Within HSE06 hybrid DFT, Zn5Si [P-62m] (remark: doubtful: it includes the strain energy of another functional's geometry) is found to have a ΔHf of 0.20 eV/atom. CaIn4Sb2 [R-3m] was studied in rSCAN (remark: doubtful: it includes the strain energy of another functional's geometry), where its ΔHf equals -0.17 eV/atom. Within DFT-LDA, CdBiSbF8 [Cm] (remark: doubtful: it includes the strain energy of another functional's geometry) is found to have a ΔHf of -2.47 eV/atom. Ag2Si [R-3m] was studied in optB88-vdW, where its ΔHf equals 0.24 eV/atom. Within vdW-DF3-opt2, Sc4Se5S [Fdd2] (remark: doubtful: it includes the strain energy of another functional's geometry) is found to have a ΔHf of -1.82 eV/atom. InGaBP3 [P3m1] was studied in WC (remark: doubtful: it includes the strain energy of another functional's geometry), where its ΔHf equals -0.02 eV/atom. Within r2SCAN meta-GGA, PbSnSSe [R3m] is found to have a ΔHf of -0.53 eV/atom. Within rSCAN, Ba2ScRuO6 [Fm-3m] (remark: not the ground state) is found to have a ΔHf of -2.80 eV/atom. Al6PAs2Sb3 [P3m1] was studied in PET-MAD-S 1.6 (machine-learned potential), where its ΔHf equals -0.40 eV/atom. Within PET-OMat-S (machine-learned potential), LiAg2NbSe3S [Cm] is found to have a ΔHf of -0.67 eV/atom. Sc2RuIr [P4/mmm] was studied in DFT (PBEsol), where its ΔHf equals -0.78 eV/atom. Pb3HgTe4 [P4/mmm] was studied in r2SCAN+rVV10 (remark: doubtful: it includes the strain energy of another functional's geometry), where its ΔHf equals -0.36 eV/atom. Nb3HfCN3 [P4mm] was studied in MACE-MPA-0 (machine-learned potential), where its ΔHf equals -1.09 eV/atom. Al3InPAs3 [Cm] was studied in DFT (PBEsol), where its ΔHf equals -0.20 eV/atom. Within DFT (PBEsol), Ba2SbAsO7 [Imma] is found to have a ΔHf of -2.01 eV/atom. Within HSE06 hybrid DFT, TaNiAl2 [P4/mmm] is found to have a ΔHf of -0.54 eV/atom.